1. NaScSi2O6 (C2/c), at 300 K: r2SCAN meta-GGA median mean free path of heat carriers 12 nm, median speed of heat-carrying phonons 3.7 km/s, median phonon lifetime (heat-carrying modes) 3.4 ps
2. YbAlO3 perovskite, at a temperature of 300 K: r2SCAN meta-GGA median mean free path of heat carriers 83 nm, median speed of heat-carrying phonons 3.2 km/s, median phonon lifetime (heat-carrying modes) 25 ps
3. Y6UO12 (R-3), at a temperature of 300 K: r2SCAN meta-GGA median mean free path of heat carriers 46 nm, median speed of heat-carrying phonons 3.2 km/s, median phonon lifetime (heat-carrying modes) 12 ps
4. KFeS2 (C2/c), at 300 K: r2SCAN meta-GGA median mean free path of heat carriers 4.5 nm, median speed of heat-carrying phonons 2.3 km/s, median phonon lifetime (heat-carrying modes) 1.8 ps
5. Ba6Sc2W3O18 (R-3m), at 600 K: r2SCAN meta-GGA median mean free path of heat carriers 13 nm, median speed of heat-carrying phonons 2.6 km/s, median phonon lifetime (heat-carrying modes) 4.8 ps
6. Sr2MnAsO6 (I4/m), at a temperature of 600 K: r2SCAN+U median mean free path of heat carriers 7.1 nm, median speed of heat-carrying phonons 3.2 km/s, median phonon lifetime (heat-carrying modes) 2.2 ps
7. CuZn2InSe4 (I-42m), at a temperature of 300 K: r2SCAN meta-GGA median mean free path of heat carriers 120 nm, median speed of heat-carrying phonons 2.2 km/s, median phonon lifetime (heat-carrying modes) 54 ps
8. La2CoAlO6 (R-3), at 300 K: r2SCAN+U median mean free path of heat carriers 4.1 nm, median speed of heat-carrying phonons 2.9 km/s, median phonon lifetime (heat-carrying modes) 2.4 ps